DFT results

## wurtzite boron phosphide in No. 186
DFT-LDA results
bulk elastic modulus: 175 GPa
measured: BP (cubic, F-43m): bulk modulus = 165 GPa

## La₂ZrN₂S₂ in No. 187
rSCAN results
remark: doubtful: it includes the strain energy of another functional's geometry
heat of formation: -1.66 eV/atom

## Cu2InSb in P4/mmm, on the lattice of Ag2InSb
DFT (PBE) results
calculated electronic band gap: 0.00 eV

## Pb₂NiWO₆ (lead nickel tungstate) in No. 225, uniaxially strained by -1% along [001]
r2SCAN meta-GGA results
calculated electronic band gap: 2.33 eV

## Ga₂InBi₃ in No. 164
DFT (PBEsol) results
heat of formation: 0.10 eV/atom

## ordered Ge₀.₆₂₅Si₀.₃₇₅ in No. 156, under 2 GPa
PET-MAD-S 1.6 (machine-learned potential) results
volume: 21.2 A^3/atom

## In2GaAlO6 in R3, +3% biaxial strain in the (11-20) plane, other dimensions held
DFT (PBEsol) results
mean distance to the closest neighbouring atom: 1.995 Å
shortest O–X distance (X in the first shell): 1.924 Å
distance from oxygen to the furthest atom in its first coordination sphere: 2.363 Å

## Li₂SrTaNbO₇ in No. 107, uniaxially strained by -3% along [001]
DFT (PBEsol) results
cell parameter a: 3.965 Å
lattice parameter c: 17.54 Å
density ρ: 5.871 g cm⁻³
mean distance to the closest neighbouring atom: 2.023 Å
shortest Li–X distance (X in the first shell): 2.034 Å
distance from lithium to the furthest atom in its first coordination sphere: 2.034 Å

## PdAuSn8 in C222, -1.6% biaxial strain in the (010) plane
rSCAN results
calculated electronic band gap: 0.00 eV

## Ba₂PbTi₃O₉ in No. 123
DFT (PBE) results
density ρ: 6.608 g cm⁻³
mean distance to the closest neighbouring atom: 2.163 Å
cell parameter a: 4.011 Å
lattice parameter c: 12.02 Å
Ti-site bond length averaged over the 6 nearest neighbours: 2.005 Å

## Nb8AsP7 in C2
PET-MAD-S 1.6 (machine-learned potential) results
bulk elastic modulus: 168 GPa

## PtPdGeSi in No. 26, uniaxially strained by -0.8% along [001]
DFT (PBEsol) results
volume: 15.3 A^3/atom